Simulation summary

With rev-vdW-DF2//r2SCAN+rVV10, we obtain for the reaction MoCl5 → MoCl4* + Cl* at a full inhibitor layer of aniline (bound by aniline + OH* → C6H6N* + H2O; 3.9 per nm²) on amorphous Ta2O5 surface with an OH density of 4.7 nm⁻² (simulation cell cross-section 1.27 nm²) (remark: not checked against measurements; from a constrained structure, not a true saddle; its electronic state is in doubt; one patch of a glass that a learned potential made; the constraint may raise the top; the slab has a lower form) an ETS − E(separated reactants) of 1.69 eV.
Calculations on the etch step (*Cl)2(*O)3AlCl → the surface without it + AlCl3(g) (AlCl3 leaving; once the site has reacted with 3 HCl) on α-Al2O3 (0001), clean surface (1.37 nm^2 surface supercell) with r2SCAN+rVV10 yield a ΔZPE of reaction with the products at infinite separation of -0.04 eV.
With hybrid DFT (HSE06), we obtain for N on O's site next to a vacancy of O in HfO2 (Pca21) (charge 0, spin 1/2, on the O site with 3 Hf at a mean 2.10 Å and the O site with 4 Hf at a mean 2.18 Å, about C1 symmetry, nucleus: Hf with 6 O at 2.10 to 2.21 Å, with the most spin) (remark: hardly checked against measurements for such a metal; the electron may be partly the host's own; the orbital term is left out, and may be large; the isotropic part lacks core polarization) a ¹⁷⁷Hf A-tensor eigenvalue of smallest magnitude of 223 MHz, a principal component of A(¹⁷⁷Hf) with the second-largest magnitude of 225 MHz and a principal component of A(¹⁷⁷Hf) with the largest absolute value of 269 MHz.
Calculations on an O atom (bonded to 2 In and 1 Ga; 3.93 Å from the defect) at an O vacancy (charge +2; the missing O was bonded to 2 Ga and 1 Zn; nearest metals Zn at 2.3 Å, Ga at 2.5 Å, Ga at 2.7 Å, In at 3.3 Å and Ga at 3.8 Å) in low-density a-InGaZnO4 model with ρ = 5.24 g·cm⁻³ with HSE06 on r2SCAN geometries (remark: such values missed their lab check; a learned potential made the glass; includes a lasting rearrangement of the glass) yield an electric quadrupole coupling constant C_Q of the O-17 nucleus of 5.76 MHz.
With DFT (r2SCAN), we obtain for Mo-terminated A15 Mo3Si(100) with a flat, clean surface (primitive surface cell) (remark: not checked against measurements) a proportion of electrons scattered into another band on reflection of 0.29.
With LC-ωPBE-D3(BJ)/SMD//B3LYP-D4, we obtain for SiF2-Si bond cleavage on model Si(100) (edge of a Si10 cage, H caps, etching species: HF, solvent: water) (3 extra explicit H2O, [etchant] = 1 M, associative pathway) (remark: this method missed its lab check; in ωB97M-V/SMD it lies below a neighboring minimum, so is no barrier from that side) a ΔG‡(TS1) vs. separated reactants (Si–F formation + H transfer, 25 °C) of 32.0 kJ mol⁻¹.
With ωB97X-D3(BJ), we obtain for gaseous Ge(NH2)3 (name: triamidogermanium) a Ge–N interatomic distance (central atom to ligand) of 1.849 Å and a N-Ge-N bond angle of 105 °.
Calculations on a dangling bond on an In atom bonded to two P and one O, close to the interface of In-terminated InP(001) with Al2O3 (0.4 Å into the InP from interface 2, the lower cation-terminated (001) face of InP against Al2O3, total charge 0, reaction: In• + H2O → In-OH + H) with DFT (r2SCAN) (remark: one path at one site in one model; the released atom ends up bonded, not free; the products have a lower arrangement; not checked against measurements) yield a formation energy of the final state from the neutral dangling bond and gas-phase H2O of 0.37 eV.
Calculations on nitrogen-site silicon in w-aluminum nitride (charge q = +1, electron spin 1, symmetry ≈ Cs) with PBEsol on HSE06 geometries (remark: such values missed their lab check; not corrected for spin contamination; values under 150 MHz may be the supercell's) yield a spin-spin contribution to the zero-field splitting D of 3910 MHz and a magnitude of the spin-spin contribution to the fine-structure parameter E of 120 MHz.
With scalar-relativistic r2SCAN, we obtain for the C + I system (two neutral atoms in free space) (screened-to-unscreened ratio of the internuclear potential, for the lowest state found) (remark: not checked against measurements) a screening function χ at an internuclear separation of 0.5 Å of 0.0757, a screening function χ at an internuclear separation of 0.6 Å of 0.0523, a screening function χ at an internuclear separation of 0.7 Å of 0.0369, a screening function χ at an internuclear separation of 0.8 Å of 0.0267, a screening function χ at an internuclear separation of 0.9 Å of 0.0196 and a screening function χ at an internuclear separation of 1 Å of 0.0142.
Calculations on a-Cu65P35 (melt-quenched, static structure) with r2SCAN + Kubo-Greenwood on PBEsol geometries (remark: this method missed its lab check on glasses; a learned potential made the glass) yield a residual (temperature-independent) part of the resistivity of 242 μΩ cm.
Calculations on SiClN(CH3)2 adsorbed on Si-terminated t-WSi2(112) with r2SCAN+rVV10//rev-vdW-DF2 (remark: the same calculation in rev-vdW-DF2 missed its lab check) yield a formation energy relative to CH4(g), NH3(g), SiH4(g), HCl(g) and H2(g) of -0.46 eV.
Calculations on a surface Ru atom (bonded to O and 9 Ru, and to 2 C of the adsorbate; 0.9 Å below the adsorbate-free surface's top heavy atom; one of 2 alike) beside the adsorbed product of the step Ru(EtCp)2 → Ru(EtCp)* + EtCp* on O(2×2)/Ru(0001) surface with hcp-site O at 1/4 ML coverage (coverage 0.99 × 10¹⁴ cm⁻²) with r2SCAN ΔSCF on r2SCAN+rVV10 geometries (remark: its lab check passed, but had no case like this; the product may have lower forms) yield a Ru 3d5/2 core-level binding energy relative to EF (calibrated against one experimental peak) of 280.09 eV, a ΔEB(Ru 3d5/2) relative to the substrate line of 0.10 eV, a Ru 3d5/2 initial-state shift vs. the substrate line of 0.07 eV and a final-state relaxation term in BE(Ru 3d5/2) − BE(substrate Ru 3d5/2) of 0.03 eV.
With r2SCAN+rVV10, we obtain for one adsorbed F atom on an Co(0001) substrate (remark: not checked against measurements) an adatom binding energy relative to the free atom (negative = bound) of -4.531 eV.
With r2SCAN on r2SCAN+rVV10 geometries, we obtain for an In atom (in CH3In; bonded to C, and to 4 Mo of the surface) of reacted InMe3 (split into CH3In (on Mo) and 2 × CH3 (on Mo)) on clean Mo(110) (coverage 0.89 × 10¹⁴ cm⁻²) (remark: other products may be lower) a ground-state QTAIM charge of In of 0.32 e, a net Bader charge of the core-ionized indium atom, core-hole charge included of 0.15 e and a core-hole-induced increase in the adsorbate's Bader electron count (overestimates CT) of 1.14.
With DFT (r2SCAN), we obtain for molybdenum disilicide (I4/mmm, tetragonal) (C11b-type structure, compressive loading in the [110] direction, uniaxial stress state) a deformation energy (12% compressive strain) of 342.9 meV/atom and a deformation energy (14% compressive strain) of 479.2 meV/atom.